crystal; space group; theory; remark; energy of mixing from Sr3Hg2Sn2 and Sr3Hg2Ge2 in the Immm structure [meV/atom]
monoclinic Sr₆Hg₄Sn₃Ge; C2, No. 5; DFT-LDA; doubtful: it includes the strain energy of another functional's geometry; 6.572